Formula, Symmetry, System, Functional, Remark, Result
gas-phase reaction Mn(OAc)2 → Mn(OAc) + OAc, -, -, a collision-limit estimate on r2SCAN-D4//PBE0-D3(BJ), not checked against measurements; the functionals disagree widely, "log10 k∞ (s⁻¹), upper bound, 200 °C -27.6; log10 k∞ (s⁻¹), upper bound, 300 °C -19.3; log10 k∞ (s⁻¹), upper bound, 400 °C -13.4"
Mo(110) (clean surface), -, "reaction Mo(CO)6 → Mo(CO)5* + CO* at a full inhibitor layer of isopropanol (bound by iPrOH → C3H7O* + ½ H2; 3.9 per nm²), less one molecule per cell,, 10 Pa gas pressure, 1.54 nm² cell", transition-state theory on optB88-vdW//r2SCAN+rVV10, "not checked against measurements; from a constrained structure, not a true saddle; the inhibitors move aside, over an unknown barrier; with estimated vibrations", "log10(net TOF / s⁻¹) at 150 °C, without competing reactions 4.2; log10(net TOF / s⁻¹) at 250 °C, without competing reactions 4.2; log10(net TOF / s⁻¹) at 350 °C, without competing reactions 4.1"
bare amorphous InGaZnO4, -, "intact adsorbed Sn(NMe2)4, coverage 0.86 per nm²", r2SCAN on r2SCAN+rVV10 geometries, "one small patch, and a learned potential made the glass", ΔE_vac relative to the adsorbate-free surface -1.41 eV
gas-phase reaction Li(nacnac) → Li + nacnac, -, "nacnac: N,N'-dimethyl-2,4-pentanediiminato", ωB97M-V//PBE0-D3(BJ), not checked against measurements, "ΔH_diss(298 K) of the bond 397.8 kJ mol⁻¹; free energy change ΔG for the reaction at 298 K, 1 bar 353 kJ mol⁻¹; free energy change ΔG for the reaction at 500 K, 1 bar 323 kJ mol⁻¹; free energy change ΔG for the reaction at 700 K, 1 bar 294 kJ mol⁻¹"
freestanding (112)-oriented tetragonal HfO₂ (P42/nmc) thin film with a thickness of 10 cation layers, -, "indexing cell: 3.6 × 3.6 × 5.2 Å, adsorbates: none", LDA on r2SCAN+rVV10 geometries, not checked against measurements, "relative energy of the parent bulk polymorph, referenced to bulk monoclinic P21/c 114.6 meV per cation"
wurtzite Al₀.₇₅Sc₀.₂₅N co-doped with Mg on 2.08% of cation sites and O on 2.08% of anion sites, -, "fully relaxed, single Al₃₅Sc₁₂MgN₄₇O SQS", LDA, the same calculation in r2SCAN+rVV10 missed its lab check, electromechanical coupling coefficient k_t² 20.7 %
H atom loss from gaseous HOBr to form BrO, -, -, r2SCAN-D4//ωB97X-D3(BJ), not checked against measurements, dissociation energy at 0 K 3.87 eV
"silanol-terminated SiO₂ (α-cristobalite, (101) face) with 4.9 single ≡Si–OH sites per nm²", -, "Si atom (in C4H11NSi; bonded to N and 2 C, and to O of the surface) of the adsorbed product of the step O-SiMe2(NMe2)* + H → O-SiMe2(NMeCH2)* + H2 (earlier: SiMe2(NMe2)2 binds at O-H and loses NMe2 as HNMe2), areal coverage of 0.61 per square nanometer", PBEsol ΔSCF on r2SCAN+rVV10 geometries, "its lab check passed, but had no case like this; the product may have lower forms", Si 2p3/2 XPS peak position on a binding-energy scale zeroed at the adsorbate-free surface's vacuum level and calibrated with one measured line 106.97 eV; EB(Si 2p3/2) − EB(substrate Si 2p3/2) -1.44 eV
4H-SiC, -, "interstitial nitrogen atom, Δμi = 0 for all elements, relative to the elemental phases", rev-vdW-DF2 with HSE06 band edges, a lower state may be missing; not checked against measurements, formation energy ΔEf with the Fermi level at the center of the bandgap 4.00 eV; most stable charge state with the Fermi level at midgap 0.00 e
AlTi, P4/mmm, "isolated 0.61 nm thick (001) slab, 3-atomic-layer film, symmetric Al termination, indexed in the four-atom cell setting", r²SCAN, -, relaxed interlayer distance between layers 1 and 2 from the top 1.891 angstrom; relaxed interlayer distance between layers 2 and 3 from the top 1.891 angstrom
reaction 13/15 Al3Ta(s) + TaI5(g) → 14/15 Ta2Al(s) + 5/3 AlI3(s), -, -, optB88-vdW//rev-vdW-DF2, "this method missed its lab check, putting depositions too far uphill", ΔE_rxn (electronic) -2.90 eV; ΔG at 200 °C with each gas at 1 bar -2.08 eV; ΔG at 300 °C with each gas at 1 bar -1.93 eV; ΔG at 400 °C with each gas at 1 bar -1.78 eV
O vacancy with added S near the amorphous SiO₂/amorphous InGaZnO₄ interface (model 2), -, "depth in a-InGaZnO₄ = 1.3 Å, relative to interface 2", HISS, one site in one model; a lower structure may be missing; includes a wider rearrangement of the stack; an unsure charge correction; its depth differs with its charge; not checked against measurements, "energy gain on capture of a free S atom (positive if bound), Fermi level at the a-InGaZnO₄ valence band maximum 7.36 eV; Eb(S) at EF = midgap of a-InGaZnO₄ (vs. free S atom, Eb > 0 means bound) 3.80 eV"
gas-phase reaction ZnCl2(OMe2) → ZnCl2 + Me2O, -, -, PBE0-D3(BJ), -, "Zn-O bond length to the leaving ligand in the reactant 2.093 angstrom; total Wiberg-Mayer bond index to the leaving ligand 0.12; relaxed force constant of the cleaved bond, before cleavage 66 N/m; atoms-in-molecules (AIM) charge on the leaving ligand in the reactant 0.05 e; ΔE_elec for dissociation into unrelaxed fragments 95 kJ mol⁻¹"
"HF adsorption complex on OH-covered amorphous Al₂O₃, with 7.2 OH groups/nm²", -, "coverage 0.90 × 10¹⁴ cm⁻², molecular state", ωB97M-V//r2SCAN+rVV10, "not checked against measurements; one small patch, and a learned potential made the glass; the surface is metastable, as it has a lower form; at best metastable, as a reacted form is lower in r2SCAN+rVV10", ΔE_ads (negative means binding) -0.80 eV
cubic Y2O3, Ia-3, "vacancy of O, charge -1, spin 1/2, about C1 symmetry, nucleus: O with 4 Y at 2.21 to 2.29 Å, 4.54 Å from the atom with the most spin", DD-PBE0 on HSE06 geometries, -, isotropic ¹⁷O hyperfine constant A_iso -10.7 MHz; b(¹⁷O) in A∥ = a + 2b -2.54 MHz; N↑ − N↓ in the atom's Voronoi cell 0.051 electrons
bare Cu(100), -, "ordered monolayer of the amine C18H39N (R-NH2 → RNH2*, R = octadecyl), 4.51 molecules per nm², 2 per cell", optB88-vdW on rev-vdW-DF2 geometries, not checked against measurements, "average reaction energy per adsorbate (uncoated surface and gas as reference, negative = favourable) -2.75 eV"
aqueous-phase scission of the hafnium–oxygen bond in Hf(OH)₃-OHf(OH)₃ (a molecular model for HfO₂) by the F⁻ ion, -, "no further explicit waters, etchant at 1 mol/L, a path on which the metal first binds the new group", ωB97M-V/SMD//B3LYP-D4, "this method missed its lab check; includes the metal's uptake of water; the metal may hold too few waters; with so few waters the separated reactants lie too high, so the etchant seems too reactive; forms with a further bridge, which can be much lower, were left out", "Gibbs free energy of the reactant complex relative to the separated reactants at 25 °C -40.4 kJ mol⁻¹; Gibbs free energy of the first transition state (Hf-F bond formation) relative to the separated reactants at 25 °C -26.9 kJ mol⁻¹; free-energy difference at 25 °C (first intermediate, with the bond intact and a non-water entering group attached to the metal, minus separated reactants) -107.8 kJ mol⁻¹; Gibbs free energy of the second transition state (H transfer) relative to the separated reactants at 25 °C 5.8 kJ mol⁻¹; Gibbs free energy of the second intermediate (bond intact, new non-water ligand on the metal) relative to the separated reactants at 25 °C -54.5 kJ mol⁻¹; G(TS3, Hf-O breaking) − ΣG(isolated reactants) at 25 °C 1.0 kJ mol⁻¹"
m-HfO₂(001)/a-SiO₂ heterostructure, -, O atom (bonded to 3 Hf at 2.06 to 2.16 Å; 3.5 Å from the defect's centre; 3.1 Å into the monoclinic HfO2 from the interface) at an O vacancy with added 2 H (charge +2; 0.9 Å into the monoclinic HfO2 from the interface) in a stack, PBEsol ΔSCF on HSE06 geometries, atoms' shifts narrowly missed their lab check; one small model of the interface, "ΔBE of O 1s (reference: mean line inside monoclinic HfO₂, defect absent) 0.61 eV; initial-state O 1s binding-energy shift with respect to the mean peak position inside the monoclinic HfO₂ without the defect 0.65 eV; final-state binding-energy shift ΔE_final of O 1s w.r.t. the interior average of pristine monoclinic-phase HfO₂ -0.04 eV"
free-standing rutile (P42/mnm) TiO₂(101) slab with 6 cation layers, -, "2×1 surface unit cell, area 50 Å², H₂O adsorbed on both sides, 7 on each", r2SCAN+rVV10, this method missed its lab check, "γ_surf (mean of both faces, relative to the crystal and free H2O at 0 K) -1.0 J m⁻²; average adsorption energy E_ads per H₂O molecule, referenced to the clean slab (negative if favourable) -1.088 eV"
O in place of one Rh atom 1.2 Å below the Rh(110) surface, -, O relaxes off the site, r2SCAN+rVV10 on rescaled rev-vdW-DF2 geometries, "the same calculation in rev-vdW-DF2 missed its lab check on pure metals; metastable, as the impurity lies lower away from the site", formation energy of substitutional O on the Rh site relative to H₂O(g) − H₂(g) and Rh(s) 1.57 eV; segregation energy relative to the equivalent site 5.2 Å below the surface (negative if this site is favored) -1.93 eV
pseudomorphic Zn film on Fe(100), -, 2 monolayers, r2SCAN+rVV10, -, "work function, φ 4.24 eV; shortest adlayer–Fe(substrate) interatomic distance, first adlayer 2.55 angstrom; average Bader charge of the first-layer atoms -0.11 e; layer-resolved Hirshfeld spin moment per atom of the top layer, absolute value 0.02 Bohr magnetons"
methylated silica glass (SiCOH) with three Si atoms per methyl group (simulation cell Si₃₀C₁₀O₅₅H₃₀), -, "reaction Si-O + HCl → Si-Cl + H-O of one molecule with one Si-O bond, initial state with the molecule next to one representative site: d(Si–O) = 1.62 Å, ∠Si–O–Si = 132°, attacked Si neighbors 4 O, leaving O neighbors 2 Si", r2SCAN+rVV10, the glass is a bond-switching model, q_Bader(attacked Si) 3.27 e; q_Bader(leaving O) -1.63 e; Bader effective charge of the Cl atom originating from the molecule -0.40 e; transferred-H Bader charge 0.37 e
wurtzite GaN, P63mc, "W migration by the interstitial mechanism, path: the lowest for long-range travel within one plane, charge +3", r²SCAN, a rival form or path lies close; the supercell may bias an open shell's anisotropy; not checked against measurements, "Em(ΔV/V0 = -1.5%, hydrostatic strain) 1.288 eV; Em(ΔV/V0 = +1.5%, hydrostatic strain) 1.223 eV; Em at +2% biaxial (001) in-plane strain 1.078 eV; minimum hopping barrier among orientations at ε = -1% under uniaxial stress σ ∥ [100] 1.209 eV; minimum hopping barrier among orientations at ε = +1% under uniaxial stress σ ∥ [100] 1.189 eV"
polar orthorhombic (space group No. 29) ZrO₂ co-substituted with Y (6.25% of cation sites) and Si (3.12% of cation sites) plus compensating O-site vacancies (1.56% of O sites), -, "zero stress, single Zr₂₉Y₂SiO₆₃ SQS, single domain, axis 1 ∥ long axis, axis 3 ∥ P (fluorite reference)", HSE, not checked against measurements; functionals disagree widely, e33 piezoelectric coefficient -0.60 C/m2
gas-phase reaction IrCp(C2H4)2 + NH3 → Ir(NH2)(C2H4)2 + CpH, -, -, CCSD(T)//PBE0-D3(BJ), not checked against measurements; the saddle lies below the separated products; the barrier from the reactants' complex may be much higher, "enthalpy of activation at 298 K (one step, relative to separated reactants) 154.8 kJ mol⁻¹"
H-elimination step cyclo[C(CH₂CH₃)CHCH(O)CHCH]* → cyclo[C(CHCH₃)CHCH(O)CHCH]* + H* on an Ru(10-11) slab, -, -, r2SCAN+rVV10//rev-vdW-DF2, the same calculation in rev-vdW-DF2 missed its lab check, reaction barrier measured from the adsorbed reactant 0.01 eV
W_Ti defect at a depth of 2.8 Å in Si/Ti-terminated C54-TiSi₂(131), -, a < b < c setting, r2SCAN+rVV10 on rescaled rev-vdW-DF2 geometries, the same calculation in rev-vdW-DF2 missed its lab check on pure metals, "substitutional formation energy E_form (W supplied by solid tungsten, Ti removed to solid titanium) 0.68 eV; segregation energy relative to the equivalent site 4.6 Å below the surface (negative if this site is favored) 0.07 eV"
gas-phase ion-pair formation e⁻ + Cu(acac)(SMe2) → Cu(SMe2)⁺ + acac⁻ + e⁻, -, acac: acetylacetonato, B2GP-PLYP-D3(BJ)//ωB97X-D3(BJ), not checked against measurements, reaction threshold energy from thermochemistry at 0 K 7.16 eV
isolated neutral Ni–Pt diatomic system, -, "lowest potential curve found, separated-atom asymptote set to zero", scalar-relativistic MP2, "not checked against measurements; lacks spin-orbit coupling, which matters here; less sure, as one determinant describes the pair poorly; far from CCSD(T), as second order isn't enough", energy relative to the separated atoms at R = 1.5 Å 10.50 eV
"aqueous conversion of [Co(OH)4(H2O)2]⁻ (octahedral, singlet) to [Co(OH)4(H2O)]⁻ (trigonal bipyramidal, quintet)", -, stoichiometry completed with H₂O(l), ωB97M-V/SMD//B3LYP-D4 with no outer waters, not checked against measurements, standard Gibbs free energy change at 25 °C -23.3 kJ mol⁻¹
intermediate in the aqueous cleavage of the Si-O bond of Si(OH)3-OH by HF2⁻, -, "1 further explicit water, etchant at 1 mol/L, associative path; at this point: adduct", B3LYP-D4/C-PCM, -, interatomic distance r(Si-O) for the bond to the departing group 1.786 angstrom; Si–F bond distance (new bond) 1.743 angstrom; angle of the new bond relative to the bond to the leaving group 178 deg
adsorbate-free Pt(111), -, "one impact of a neutral 6.8 eV Xe atom, θi = 30° from the normal, impact parameters b1 = 1.76 Å and b2 = 1.02 Å (both top-layer Pt), Ts = 0 K, at F_max on the projectile", r2SCAN molecular dynamics, "one trajectory, not a mean", force F exerted on the projectile 9.2 eV/Å; distance r from the incident particle to the nearest Pt atom 2.23 angstrom; projectile depth coordinate measured from the host's highest atom (positive into the solid) -1.92 angstrom; kinetic energy E_kin of the bombarding particle 3.85 eV